Calculated properties

Task: estimate the r2SCAN result for V5Al2C3 (space group R-3m, rhombohedral).
Answer: magnetic moment 0.00 μB/atom

Task: estimate the r2SCAN result for Rb3GdBr6 (space group C2, monoclinic) (remark: the magnetic order is undecided).
Answer: magnetic moment 0.70 μB/atom

Task: estimate the B3LYP result for Zn16PoO15 (space group Cm, monoclinic).
Answer: magnetic moment 0.00 μB/atom

Task: estimate the r2SCAN result for GdMg2Sn (space group I4/mmm) (remark: the magnetic order is undecided).
Answer: magnetic moment 2.03 μB/atom

Q: What does r2SCAN give for ordered Fe7Ga0.5Al0.5 (space group Cmmm, orthorhombic)?
A: The magnetic moment is 2.25 μB/atom.

Task: estimate the r2SCAN+rVV10 result for BiInSe3 (space group R3m, rhombohedral).
Answer: magnetic moment 0.00 μB/atom

Q: What does r2SCAN give for RaCaO2 (space group Pnma, orthorhombic)?
A: The magnetic moment is 0.00 μB/atom.

Q: What does r2SCAN+rVV10 give for Hg2CdSe2S (space group Cmc2_1, orthorhombic)?
A: The magnetic moment is 0.00 μB/atom.

Task: estimate the r2SCAN+rVV10 result for SrGaGeH (space group P3m1, trigonal).
Answer: magnetic moment 0.00 μB/atom

Q: What does r2SCAN give for ThGe (space group Pnma, orthorhombic)?
A: The magnetic moment is 0.00 μB/atom.

Task: estimate the HSEsol result for CdSbO2F (space group P2_1/c, monoclinic).
Answer: magnetic moment 0.00 μB/atom

Q: What does r2SCAN+U give for CsNiFeF6 (space group Imma, orthorhombic)?
A: The magnetic moment is 0.33 μB/atom.